Computed values

At the hybrid DFT (HSE06) level, the (010) face of Pt₃Ni₂Al [Cmmm, #65] (film thickness 11.6 Å) (remark: doubtful) shows a work function of 4.69 eV. At the hybrid DFT (HSE06) level, the (100) face of RbCl₂ [I4/mmm, #139] (film thickness 9.0 Å) shows a mean distance to the nearest neighbour of 2.675 Å, a distance between the film's outermost nuclei of 6.902 Å and a shortest distance between two atoms of 2.047 Å. According to DFT (r2SCAN), the (110) face of Hf₃Zn₂ [P4/mmm, #123] (film thickness 6.8 Å) has a calculated band gap of 0.00 eV. At the SG4 level, a Cd substitutional on Zn (next to 2 Ga and 1 Zn) in Ba₃Zn₄Ga₂ [C2/m, #12] (site fraction 1/12) shows a density of states within about 0.4 eV of the Fermi level of 0.817 states/eV per atom. At the hybrid DFT (HSE06) level, the (100) face of Ag₂AuVS₄ [I-42m, #121] (film thickness 8.3 Å) shows a calculated band gap of 0.69 eV. According to DFT (PBEsol), Ir₄Sb₄SeS₃ [R3, #146] has an energy of mixing from IrSbSe and IrSbS in the P213 structure of 9.040 meV/atom and a hole mass (harmonic mean over directions) of 0.446 m_e. At the PET-OMat-S (machine-learned potential) level, the (11-20) face of Co₄Cu₃ [R-3m, #166] (film thickness 4.9 Å) shows a surface energy of 2.12 J/m². According to hybrid DFT (HSE06), a neutral H interstitial defect in AgGa₇ [Fm-3m, #225] (32-atom host supercell, Ag-rich regime) (remark: doubtful: it includes the strain energy of another functional's geometry) has a formation energy of 0.88 eV.